DFT results

Pd6Ag3Sn [C2/m] was studied in r2SCAN meta-GGA, where its magnetic moment per atom equals 0.0 Bohr magnetons per atom. Within r2SCAN meta-GGA, huntite-type TbGa$_3$(BO$_3$)$_4$ is found to have a bulk elastic modulus of 197 GPa. Th3Cu2Ge4 [C2/m] was studied in r2SCAN meta-GGA, where its magnetic moment per atom equals 0.0 Bohr magnetons per atom. The (20$\bar{2}$1) surface plane of 2H delafossite AgAlO$_2$ was studied in r2SCAN meta-GGA (remark: may be polar), where its surface energy per unit area equals 1.3 J/m².